{"compound": "BiCrFO4", "space_group": "C2/m", "system": "(001) face, O-terminated, with CrO beneath", "method": "DFT-r2SCAN", "outward relaxation of surface O atoms relative to the slab center [Å]": -0.16}
{"compound": "Rb2VO(P2O7)", "space_group": "P212121", "system": "(001) surface, ending in O over O and O", "method": "r2SCAN+U", "outward relaxation of surface O atoms relative to the slab center [Å]": 0.04}
{"compound": "CrB-type nickel monoboride", "system": "(111) face, B-terminated, with Ni beneath", "method": "DFT-r2SCAN", "outward relaxation of surface B atoms relative to the slab center [Å]": -0.07}
{"compound": "CoAsS", "space_group": "Pca21", "system": "(100) surface, ending in AsS over 2 Co", "method": "DFT-r2SCAN", "outward relaxation of surface S atoms relative to the slab center [Å]": -0.07, "outward relaxation of surface As atoms relative to the slab center [Å]": -0.07}